First-principles data

delta-Ni₃Ta, r2SCAN-optimized geometry with lattice parameters a < c < b by PBEsol + Boltzmann transport with a constant relaxation time (remark: the same calculation in r2SCAN missed its lab check on Hall coefficients for a constant mean free path; so anisotropic that a polycrystal's value can lie far from the mean) => ordinary weak-field Hall coefficient at 295 K (negative if electron-like) (field along a) 7.33 ×10⁻¹⁰ m³/C, ordinary weak-field Hall coefficient at 295 K (negative if electron-like) (field along b) 3.06 ×10⁻¹⁰ m³/C, ordinary weak-field Hall coefficient at 295 K (negative if electron-like) (field along c) 2.23 ×10⁻¹⁰ m³/C, ordinary weak-field Hall coefficient at 295 K (negative if electron-like) (averaged over directions) 4.21 ×10⁻¹⁰ m³/C
monoclinic HfO2 [P21/c], interstitial B, net spin 0 μB at charge +3 and 1 μB at charge +2, in a metastable form at charge +3 by DFT-HSE06 (remark: one charge is never the lowest (negative U)) => mass-weighted displacement ΔQ between the charge states (+3/+2) 3.19 amu^½ Å, largest displacement of an atom between the charge states (+3/+2) 0.44 Å
Pt substituting for one Mo atom at a depth of 1.4 Å in Mo(100) by BEEF-vdW on rescaled rev-vdW-DF2 geometries (remark: the same calculation in rev-vdW-DF2 missed its lab check on pure metals) => substitution energy (Pt taken from solid Pt, Mo returned to solid Mo) 0.09 eV, segregation energy (from the like site 4.6 Å deep, negative if this site is favored) -0.14 eV
CoSn-type PbRh, r2SCAN lattice parameters and atomic positions by PBEsol + Boltzmann transport with a constant mean free path (remark: the same calculation in r2SCAN missed its lab check; so anisotropic that a polycrystal's value can lie far from the mean) => ordinary weak-field Hall coefficient at 295 K (negative if electron-like) (field along a) 0.153 ×10⁻¹⁰ m³/C, ordinary weak-field Hall coefficient at 295 K (negative if electron-like) (field along c) -23.1 ×10⁻¹⁰ m³/C, ordinary weak-field Hall coefficient at 295 K (negative if electron-like) (averaged over directions) -7.61 ×10⁻¹⁰ m³/C
Si [Fd-3m], Ni on Si's site at the Frank partial of interstitial type, Burgers vector 1/3⟨111⟩, line along ⟨110⟩, fault plane (111), core structure: 5/7 ring, with every atom fourfold, one defect per 15.4 Å of line by DFT-r2SCAN (remark: this method missed its lab check) => binding energy to the dislocation (positive if they attract, Fermi level 0.16 eV above the valence band) 1.69 eV, binding energy to the dislocation (positive if they attract, Fermi level 0.42 eV above the valence band) 1.71 eV
gaseous SiH3OO⁺, triplet, cation of: silylperoxyl radical by ωB97X-D3(BJ) (remark: the ion is at best metastable) => Hirshfeld charge on the SiH3 group 0.65 e, least positive Hirshfeld charge on one O atom 0.12 e, most positive Hirshfeld charge on one O atom 0.23 e, Hirshfeld spin population on the SiH3 group 0.08, lowest Hirshfeld spin population on one O atom 0.77, highest Hirshfeld spin population on one O atom 1.16
aqueous-phase [AgCl(H₂O)₂], distorted T-shaped, singlet by ωB97M-V/SMD//B3LYP-D4 with no outer waters => intrinsic atomic orbital charge on Ag 0.68 e, intrinsic atomic orbital charge on the Cl ligand -0.79 e, mean intrinsic atomic orbital charge per water ligand 0.05 e, intrinsic atomic orbital charge on the most positive H 0.433 e
wurtzite AlN with 8.33% La on the cation sublattice, the La atoms occupying only every other basal plane, fully relaxed Al₄₄La₄N₄₈ supercell, single-domain by DFT-r2SCAN (remark: not checked against measurements) => elastic constant C11 338 GPa, elastic constant C12 131 GPa, elastic constant C13 101 GPa, elastic constant C33 360 GPa, elastic constant C44 95 GPa
interstitial carbon near the 4H-SiC(112̄0)/SiO₂ interface, defect bonded to 2 O and 1 Si at q = +2 and to 1 O and 2 Si at q = -2, located in amorphous SiO₂ 4.7 Å from interface 1 by DFT-HSE06 (remark: one site in one model; includes a wider rearrangement of the stack; not converged with the cell's size; this method missed its lab check) => transition level above valence band of amorphous SiO2 (0/-1) 4.89 eV, transition level below conduction band of amorphous SiO2 (0/-1) 2.58 eV
4H-silicon carbide, copper substituting for silicon, hexagonal Si site, spin moment 3 μB in charge state 0 and 2 μB in charge state -1 by DD-r2SCAN (remark: such barriers missed their lab check, and real ones can be far lower) => classical capture barrier from the configuration-coordinate curves (hole capture at charge -1) 1.35 eV, Marcus capture barrier (hole capture at charge -1) 1.14 eV
H-passivated Ge(001)-(2×1), reaction PH3(g) + H* → PH2* + H2(g) (exchange with a surface group; the two bonds swap partners) at a surface Sn atom next to Ge, lateral cell area of 2.56 nm² by r2SCAN+rVV10 => zero-point correction to the activation barrier (from the adsorbed state) -0.07 eV, zero-point correction to the transition-state energy (relative to the separated reactants) -0.03 eV, zero-point correction to the adsorption energy before reaction 0.04 eV, zero-point correction to the reaction energy (from the separated reactants to the separated products) -0.08 eV
aqueous half-reaction [Sn(C2O4)(OH)4]²⁻ + 2 H⁺ + 2 e⁻ ⇌ [Sn(C2O4)(OH)2]²⁻ + 2 H2O, ligand, in any protonation state: oxalate by r2SCAN-D4/SMD//B3LYP-D4 with 12 explicit outer waters (remark: the method's mean absolute error on like measurements is 0.30 V) => standard reduction potential vs SHE -0.09 V
amorphous InGaZnO₄ generated with a cooling rate of 3 K/ps, O atom (neighbours Ga at 1.77 Å (which has 4 O), Zn at 1.94 Å (4 O), In at 2.15 Å (5 O); 1.8 Å from the defect) at an O vacancy (charge +2; the missing O was bonded to 1 In, 1 Ga and 1 Zn; nearest metals Ga at 2.2 Å, In at 2.3 Å, Zn at 2.3 Å, Zn at 2.7 Å and Zn at 3.2 Å) by HSE06 ΔSCF on r2SCAN geometries (remark: not checked against measurements; a learned potential made the glass; without the cell's charged background, about 0.2 eV higher per unit of positive charge) => core-level O 1s binding-energy shift (relative to its element's mean in the defect-free film) 0.42 eV
Be and Ge co-doped wurtzite AlN (25% and 25% of cation sites, respectively), 0 GPa, Al₂₄Be₁₂Ge₁₂N₄₈ quasirandom supercell, single configuration, one polar domain by r2SCAN+rVV10 => clamped-ion piezoelectric constant e33 -0.59 C/m², internal-strain part of the piezoelectric constant e33 1.55 C/m², clamped-ion elastic constant C33 504 GPa
a vacancy of Mo beside an adatom of H in free-standing monolayer 2H-MoSe2 by DFT-HSE06 (remark: such sites, shapes and spins missed their lab check) => height of the H atom above the sheet's outer atomic plane (charge -2) 1.14 Å, Bader charge of the H atom (charge -2) -0.12 e
hexagonal close-packed ruthenium, ruthenium vacancy diffusion, path: a nearest-neighbour hop in the basal plane by DFT-r2SCAN (remark: the same calculation in PBEsol missed its lab check) => lowest principal value of the saddle's elastic dipole less the ground state's orientation average (positive if it expands the crystal) 1.5 eV, middle principal value of the saddle's elastic dipole less the ground state's orientation average (positive if it expands the crystal) 6.9 eV, highest principal value of the saddle's elastic dipole less the ground state's orientation average (positive if it expands the crystal) 10.3 eV
zinc-blende InP [F-43m], Ti on In's site by DFT-HSE06 => distance from the Ti atom to its nearest neighbour, P (charge 0) 2.47 Å, displacement of the Ti atom from the lattice site (charge 0) 0.07 Å
beta-silicon nitride, nitrogen self-interstitial, charge -1, C1 symmetry, local vibrational mode: the highest of 2 found about its light atoms, in a phonon gap by HSE06 at r2SCAN's lattice (remark: its lab check passed, but had no case like this; the structure may be metastable in r2SCAN; the defect has a further local mode, which wasn't calculated) => harmonic wavenumber 835 cm-1
fluorine segregated at the Ir(111)∥Ti(0001) coincidence interface, 1.02 nm² of interface per solute atom, supercell with 16:13 surface cells, rotation angle 13.9°, in-plane strains in Ti of 2.7% and 2.7% by DFT-PBEsol (remark: the same calculation in r2SCAN missed its lab check; an idealized interface, with no sites tried inside the Ti; the interface's composition is only metastable; a lower structure may exist; a lower, rearranged form isn't counted; the conductor would break within itself first) => Rice-Wang change in the work of separation per solute atom (negative if embrittling) (solute on the Ir fracture surface) 1.17 eV
zinc-blende aluminum arsenide [F4̄3m], Cuᵢ diffusion, path: the lowest for long-range travel, charge +1 by DFT-PBEsol (remark: not checked against measurements) => lowest principal value of the saddle's elastic dipole less the ground state's orientation average (positive if it expands the crystal) -0.6 eV, middle principal value of the saddle's elastic dipole less the ground state's orientation average (positive if it expands the crystal) -0.3 eV, highest principal value of the saddle's elastic dipole less the ground state's orientation average (positive if it expands the crystal) -0.3 eV
gaseous Ir(CH2CHCH2)(SiH2Cl)Cl(CO)2 by ωB97X-D3(BJ) => dipole moment 4.80 D
amorphous SiO2 with one OH group to six Si (modelled as Si36O75H6), reaction Si-O + H2 → Si-H + H-O of one molecule with one Si-O bond, at one 1.64 Å bond picked for a low transition state, with the attacked Si bonded to 4 O, and the leaving O to 2 Si at an angle of 120° to the bond by rev-vdW-DF2 on r2SCAN+rVV10 geometries (remark: not checked against measurements; the glass is a bond-switching model) => energy of the molecule beside the bond before it reacts (relative to the free gas and the empty glass) -0.18 eV
the gas-phase ion-pair formation e⁻ + MoCl2Br → MoCl2⁺ + Br⁻ + e⁻ by CCSD(T)//ωB97X-D3(BJ) (remark: not checked against measurements) => thermochemical threshold energy at 0 K 8.67 eV
W(110) without adsorbates, one impact of a neutral 25 eV F atom, θ = 0° from the surface normal, impact parameter b = 0.87 Å (W, top layer) and 0.84 Å (W, depth 2.1 Å), T_slab = 0 K, depth = 0 at the topmost host atom, negative above by r2SCAN molecular dynamics (remark: one trajectory, not a mean) => gain in potential energy (at 0.5 fs) -1.96 eV, gain in potential energy (at 4.3 fs) -3.28 eV, gain in potential energy (at 8 fs) -4.28 eV, gain in potential energy (at 11.8 fs) 4.16 eV, gain in potential energy (at 13.8 fs) 12.69 eV, gain in potential energy (at 17 fs) 2.97 eV